DFT results

We ran r²SCAN+D3(BJ) on SiS2 in Pna21 and found that its calculated density is 2.393 g/cm3, its mean NN distance is 2.122 angstrom, its a is 5.849 angstrom, its b-axis lattice constant is 7.612 angstrom, its lattice parameter c is 5.748 angstrom and its minimum nearest-neighbour distance for Si is 2.121 angstrom. In experiments on SiS2 (Ibam), the density is 2020 kg/m³, or 2.02 g/cm³ (298 K). We ran r²SCAN on Mg6CuGa2 in P-62m and found that its calculated density is 3.413 g/cm3, its mean NN distance is 2.791 angstrom and its average Cu-site bond length (11 nearest neighbors) is 2.835 angstrom. When trigonal Mo₄NbV in P-3m1 is calculated with r²SCAN, the calculated density is 9.383 g/cm3, the mean NN distance is 2.700 angstrom, the a is 4.438 angstrom, the lattice parameter c is 5.475 angstrom and the average V-site bond length (8 nearest neighbors) is 2.721 angstrom. When cubic Ga₂MgCa in Fm-3m is calculated with r²SCAN, the calculated density is 4.004 g/cm3, the mean NN distance is 3.017 angstrom, the a is 6.966 angstrom and the average Ga-site bond length (8 nearest neighbors) is 3.017 angstrom. We ran r²SCAN on rhombohedral Ga₄InN₂As₃ in R3m and found that its calculated density is 5.691 g/cm3, its mean NN distance is 2.175 angstrom, its a is 3.760 angstrom, its lattice parameter c is 46.22 angstrom and its average N-site bond length (4 nearest neighbors) is 2.169 angstrom. We ran r²SCAN on orthorhombic ReW₂ in Cmmm and found that its calculated density is 19.75 g/cm3, its mean NN distance is 2.716 angstrom, its a is 4.442 angstrom, its b-axis lattice constant is 13.34 angstrom, its lattice parameter c is 3.144 angstrom and its average Re-site bond length (8 nearest neighbors) is 2.724 angstrom. We ran r²SCAN+D3(BJ) on PbHgBr2I2 in C2/m and found that its calculated density is 6.274 g/cm3, its mean NN distance is 2.983 angstrom, its a is 15.25 angstrom, its b-axis lattice constant is 4.300 angstrom, its lattice parameter c is 7.604 angstrom and its angle β between the conventional lattice vectors a and c is 119.3 °. When tetragonal Zn₂Pt₆V₃Nb in I4mm is calculated with r²SCAN, the calculated density is 14.83 g/cm3, the mean NN distance is 2.699 angstrom, the a is 3.891 angstrom, the lattice parameter c is 22.89 angstrom, the avg. distance from V to its 12 NNs is 2.731 angstrom and the avg. distance from Nb to its 12 NNs is 2.766 angstrom.